Simulation summary

reaction HN(CH3)2* → N(CH3)2* + H* on Si-terminated tetragonal MoSi2(112) precovered with 2.4 N(CH3)2 per nm², slab cell with a surface area of 1.24 nm² by optB88-vdW//rev-vdW-DF2 (remark: the same calculation in rev-vdW-DF2 missed its lab check on clean surfaces' barriers; any barrier to entering the layer is left out) → E_a,app (from the gas-phase reactant) -0.27 eV
CH3OH* → CH2OH* + H* on ethylbenzene-precovered Ru(0001) (1.3 molecules/nm²), 1.59 nm² cell, PhEt: ethylbenzene by RPBE//rev-vdW-DF2 (remark: any barrier to entering the layer is left out) → E_a,app (from the gas-phase reactant) 1.18 eV
the reaction N2H4* → NH2NH* + H* on Mo(110) precovered with 1.7 (Cp) per nm², 1.75 nm² cell by r2SCAN+rVV10//rev-vdW-DF2 (remark: the same calculation in rev-vdW-DF2 missed its lab check on clean surfaces' barriers; any barrier to entering the layer is left out) → E_a,app (from the gas-phase reactant) -1.09 eV
Si3H8(ads) → SiH3SiH2SiH2(ads) + H(ads) on NiSi(010) (Ni/Si termination, b < a < c) by RPBE//rev-vdW-DF2 (remark: the barrier may be too low, as DFT didn't follow the whole path) → E_a,app (from the gas-phase reactant) -0.17 eV
H transfer to the surface, SiH3OC(CH3)(CHC(CH3)(O))* → SiH2OC(CH3)(CHC(CH3)(O))* + H*, on Ir(211) by optB88-vdW//rev-vdW-DF2 (remark: the same calculation in rev-vdW-DF2 missed its lab check; it probably has a faster way to split; the saddle is mainly another motion than the bond's breaking) → E_a,app (from the gas-phase reactant) -2.56 eV
I loss from SiI3N(CH3)2* to give SiI2N(CH3)2* and I* on Si-terminated C49-TiSi2(021) (a axis shortest, b axis longest) by RPBE//rev-vdW-DF2 → E_a,app (from the gas-phase reactant) 0.73 eV
reaction Rh(cod)(Cp)* → Rh(cyclo[CH2CH2CHCHCH2CHCHCH])(Cp)* + H* on Rh(111) precovered with 7.6 O per nm², 1.57 nm² cell, cod: 1,5-cyclooctadiene by rev-vdW-DF2 (remark: this method missed its lab check on clean surfaces' barriers; the layer rearranges into a higher form than its reference, and a lower one may exist; the search may have missed a lower arrangement of the layer; any barrier to entering the layer is left out) → E_a,app (from the gas-phase reactant) -0.54 eV
the reaction SiCl3OCH(CH2N(CH3)2)(CH3)* → dmap* + SiCl3* on Si-terminated NiSi2(111), dmap: 1-dimethylamino-2-propoxide by RPBE//rev-vdW-DF2 (remark: a lower path, on which other bonds change too, may exist; only an estimate, as no saddle converged) → E_a,app (from the gas-phase reactant) 2.32 eV
reaction Ni(acac)2* → Ni(CH3C(O)CC(CH3)O)(acac)* + H* on Al/Ni-terminated NiAl(110) precovered with 1.8 acac per nm², 1.64 nm² cell, acac: acetylacetonate by RPBE//rev-vdW-DF2 → E_a,app (from the gas-phase reactant) 2.84 eV
decomposition of adsorbed SiCl3OC(CH3)(CHC(CH3)(O)) to adsorbed SiCl2OC(CH3)(CHC(CH3)(O)) and an adsorbed chlorine atom on the silicon-terminated (011) surface of RhSi in the MnP structure (indexed with b < a < c) by optB88-vdW//rev-vdW-DF2 (remark: the same calculation in rev-vdW-DF2 missed its lab check) → E_a,app (from the gas-phase reactant) -1.42 eV
decomposition of chemisorbed or physisorbed SiCl2 to surface-bound SiCl and Cl on Si/Ti-terminated Ti5Si3(0001) by RPBE//rev-vdW-DF2 (remark: its magnetic state may differ from rev-vdW-DF2's; the program warned about an electronic state; the barrier may be too low, as DFT didn't follow the whole path; the saddle is mainly another motion than the bond's breaking) → E_a,app (from the gas-phase reactant) -2.13 eV
surface reaction cyclo[CH2CH2CH2CH2CH2](ads) → cyclo[CH2CH2CH2CH2CH](ads) + H(ads) on Co(0001) by RPBE//rev-vdW-DF2 → E_a,app (from the gas-phase reactant) 1.47 eV